DFT results

HSE06 on r2SCAN geometries run on InGaZnO4 in a low-density amorphous state at 4.75 g/cm³, O atom (bonded to 2 In and 1 Zn; 3.97 Å from the defect) at an O vacancy (charge 0; the missing O was bonded to 1 In, 1 Ga and 2 Zn; nearest metals Zn at 2.1 Å, Ga at 2.2 Å, In at 2.3 Å, Zn at 2.4 Å and Zn at 3.0 Å) (remark: such values missed their lab check; a learned potential made the glass) finished: electric quadrupole coupling constant C_Q of the O-17 nucleus = -5.70 MHz
DFT-r2SCAN run on amorphous mixed oxide of indium, gallium and zinc in the atomic proportions 2:1:2, O atom (bonded to 2 Ga and 2 Zn; to 2 Ga and 1 Zn without the defect; 2.89 Å from the defect) at an O vacancy (charge 0; the missing O was bonded to 1 In and 2 Ga; nearest metals Ga at 1.2 Å, In at 1.9 Å, Ga at 2.1 Å, Ga at 3.3 Å and Zn at 3.4 Å) (remark: such values missed their lab check; a learned potential made the glass; it may ionize in a larger cell) finished: electric quadrupole coupling constant C_Q of the O-17 nucleus = -3.21 MHz, asymmetry parameter η of the electric field gradient tensor = 0.52
LAK on r2SCAN geometries run on amorphous mixed oxide of indium, gallium and zinc in the atomic proportions 4:1:1, O atom (bonded to 3 In and 1 Zn; 2.62 Å from the defect) at an O vacancy holding one H (charge -1; as H on metal; the missing O was bonded to 3 In and 1 Zn; nearest metals Zn at 1.6 Å, In at 2.1 Å, In at 2.2 Å, In at 3.6 Å and In at 3.7 Å) (remark: such values missed their lab check; a learned potential made the glass; it may ionize in a larger cell; metals trap two of the electrons, and in HSE06 such forms are almost never as stable as charge +1; includes a lasting rearrangement of the glass; the sign means little, as η is near 1) finished: electric quadrupole coupling constant C_Q of the O-17 nucleus = 2.13 MHz
DFT-r2SCAN run on amorphous mixed oxide of indium, gallium and zinc in the atomic proportions 10:1:1, O atom (bonded to 3 In; 3.43 Å from the defect) at an O vacancy (charge 0; the missing O was bonded to 4 In; nearest metals In at 2.0 Å, In at 2.0 Å, In at 2.5 Å, In at 3.0 Å and Zn at 3.4 Å) (remark: such values missed their lab check; a learned potential made the glass; it may ionize in a larger cell) finished: electric quadrupole coupling constant C_Q of the O-17 nucleus = 6.27 MHz, asymmetry parameter η of the electric field gradient tensor = 0.53